crystal  theory  remark  result
monoclinic Ta$_2$Te$_3$(20$\bar{1}$)/TaN(10$\bar{1}$1) [P$\bar{6}$2m]  r2SCAN+rVV10  -  W$_{sep}$ 0.90 J m-2; minimum distance across the interface d$_{min}$ 2.77 Å; work function of the film minus that of the substrate 0.71 eV
hexagonal Ti$_2$GaC(0001)/monoclinic Pd$_5$B$_2$(100)  r2SCAN+rVV10  -  W$_{sep}$ 4.47 J m-2; minimum distance across the interface d$_{min}$ 2.50 Å; work function of the film minus that of the substrate -0.08 eV
chalcopyrite MgGeAs$_2$(100)/hexagonal ZnO(10$\bar{1}$0)  r2SCAN+rVV10  -  W$_{sep}$ 1.32 J m-2; minimum distance across the interface d$_{min}$ 1.94 Å; interface dipole potential step ΔV 0.65 eV
cubic PdCu$_3$(100)/hexagonal BaAg$_5$(11$\bar{2}$1)  r2SCAN+rVV10  -  W$_{sep}$ 2.41 J m-2; minimum distance across the interface d$_{min}$ 2.62 Å; work function of the film minus that of the substrate 1.63 eV
rhombohedral AlF$_3$(11$\bar{2}$0)/trigonal Te(10$\bar{1}$0)  r2SCAN+rVV10  -  W$_{sep}$ 0.14 J m-2; minimum distance across the interface d$_{min}$ 3.11 Å; interface dipole potential step ΔV 0.25 eV
cubic CoSi$_2$(111)/SnSe(111) [Cmcm]  r2SCAN+rVV10  this method failed a lab check: work of separation  W$_{sep}$ 0.99 J m-2
Pm-3m PrMg(100) on Pm-3m TbZn(100)  r2SCAN+rVV10  -  W$_{sep}$ 2.21 J m-2; minimum distance across the interface d$_{min}$ 2.92 Å; work function of the film minus that of the substrate -1.75 eV
orthorhombic RuSb$_2$(010)/tetragonal MgF$_2$(110)  r2SCAN+rVV10  -  W$_{sep}$ 0.28 J m-2; minimum distance across the interface d$_{min}$ 2.41 Å; interface dipole potential step ΔV 0.18 eV
cubic RhSi(111)/hexagonal ScAl$_3$C$_3$(0001)  r2SCAN+rVV10  this method failed a lab check: work of separation  W$_{sep}$ 3.24 J m-2
hexagonal BN(0001)/cubic PbS(100)  r2SCAN+rVV10  -  W$_{sep}$ 0.37 J m-2; minimum distance across the interface d$_{min}$ 3.45 Å; interface dipole potential step ΔV -0.25 eV
orthorhombic Au$_2$O$_3$(010)/pyrochlore-type La$_2$Zr$_2$O$_7$(110)  r2SCAN+rVV10  -  W$_{sep}$ 1.69 J m-2; minimum distance across the interface d$_{min}$ 1.96 Å; interface dipole potential step ΔV 1.21 eV
monoclinic Bi$_2$Se$_3$O$_{10}$(11$\bar{1}$)/rhombohedral GeSb$_2$Te$_4$(0001)  r2SCAN+rVV10  -  W$_{sep}$ 0.16 J m-2; minimum distance across the interface d$_{min}$ 2.92 Å; interface dipole potential step ΔV -0.15 eV
CsCl-type PrMg(110)/γ-Sr$_2$GeSe$_4$(100)  r2SCAN+rVV10  this method failed a lab check: work of separation  W$_{sep}$ 1.74 J m-2
cubic YZn(100)/hexagonal Ru(10$\bar{1}$1)  r2SCAN+rVV10  -  W$_{sep}$ 4.21 J m-2; minimum distance across the interface d$_{min}$ 2.44 Å; work function of the film minus that of the substrate -0.67 eV
rhombohedral MoS$_2$(0001)/cubic PbTiO$_3$(100)  r2SCAN+rVV10  -  W$_{sep}$ 0.50 J m-2; minimum distance across the interface d$_{min}$ 2.85 Å; interface dipole potential step ΔV -0.17 eV
tetragonal Mn$_3$Ga(001)/hexagonal MoP(0001)  r2SCAN+rVV10  -  W$_{sep}$ 4.79 J m-2; minimum distance across the interface d$_{min}$ 2.53 Å; work function of the film minus that of the substrate -0.02 eV
Fm-3m SnTe(100) on C2/m As2Te3(201)  r2SCAN+rVV10  -  W$_{sep}$ 0.32 J m-2; minimum distance across the interface d$_{min}$ 3.11 Å; interface dipole potential step ΔV -0.17 eV
Cu$_3$Au(111)/GaN(11$\bar{2}$0) interface  r2SCAN+rVV10  this method failed its lab check  W$_{sep}$ 1.57 J m-2; adhesion work (no more than twice the surface energy of the metal) 1.57 J m-2; wetting angle 92 °
hexagonal BN(0001)/half-Heusler NbFeSb(110)  r2SCAN+rVV10  -  W$_{sep}$ 0.44 J m-2; minimum distance across the interface d$_{min}$ 2.24 Å; interface dipole potential step ΔV -0.71 eV
γ-KNO$_3$(11$\bar{2}$0)/trigonal HfS$_2$(0001)  r2SCAN+rVV10  -  W$_{sep}$ 0.20 J m-2; minimum distance across the interface d$_{min}$ 3.04 Å; interface dipole potential step ΔV 0.05 eV
rhombohedral Ca$_2$AsI(10$\bar{1}$4)/tetragonal CdZnTe$_2$(001) [zincblende (100)]  r2SCAN+rVV10  -  W$_{sep}$ 0.89 J m-2; minimum distance across the interface d$_{min}$ 2.44 Å; interface dipole potential step ΔV -1.26 eV
palmierite-type Ba$_3$V$_2$O$_8$(0001)/rhombohedral CaPdF$_6$(01$\bar{1}$2)  r2SCAN+rVV10  -  W$_{sep}$ 0.39 J m-2; minimum distance across the interface d$_{min}$ 2.52 Å; interface dipole potential step ΔV -2.12 eV
orthorhombic TiGe$_2$(010)/orthorhombic Si$_2$N$_2$O(010)  r2SCAN+rVV10  this method failed a lab check: work of separation  W$_{sep}$ 1.84 J m-2
Cr(110) on Hf-ended SrHfO3(101) (orthorhombic perovskite structure)  r2SCAN+rVV10  this method failed a lab check: a work of adhesion's change between two substrates  W$_{sep}$ 2.03 J m-2; adhesion work (no more than twice the surface energy of the metal) 2.03 J m-2; wetting angle 111 °
Bi(0001)/MgCO$_3$(10$\bar{1}$4) interface  r2SCAN+rVV10  this method failed a lab check: a work of adhesion's change between two substrates  W$_{sep}$ 0.26 J m-2; adhesion work (no more than twice the surface energy of the metal) 0.26 J m-2; wetting angle 99 °
tetragonal CdZnTe$_2$(112) [zincblende (110)]/cubic Y$_2$O$_3$(110)  r2SCAN+rVV10  -  W$_{sep}$ 0.56 J m-2; minimum distance across the interface d$_{min}$ 1.97 Å; interface dipole potential step ΔV 1.75 eV
bilayer of Sb$_2$Se$_2$S  r2SCAN+rVV10  this method failed a lab check: work of separation  work of separation W$_{sep}$ 0.295 J m-2
tetragonal Pd$_4$Se(001)/orthorhombic SrCO$_3$(101)  r2SCAN+rVV10  this method failed a lab check: work of separation  W$_{sep}$ 0.84 J m-2
cubic ThN(100)/rhombohedral Sb$_2$Te$_3$(0001)  r2SCAN+rVV10  this method failed a lab check: work of separation  W$_{sep}$ 1.54 J m-2
B2 PrCd(100)/trigonal CaZn$_2$P$_2$(10$\bar{1}$1)  r2SCAN+rVV10  this method failed a lab check: work of separation  W$_{sep}$ 1.68 J m-2
oP$_{10}$-CrB$_4$(001)/trigonal PtSe$_2$(0001)  r2SCAN+rVV10  -  W$_{sep}$ 1.13 J m-2; minimum distance across the interface d$_{min}$ 2.11 Å; work function of the film minus that of the substrate -0.25 eV
I4/mmm Ba4Sb2O(001) on P63mc ZnO(10-10)  r2SCAN+rVV10  -  W$_{sep}$ 1.54 J m-2; minimum distance across the interface d$_{min}$ 2.44 Å; interface dipole potential step ΔV -1.31 eV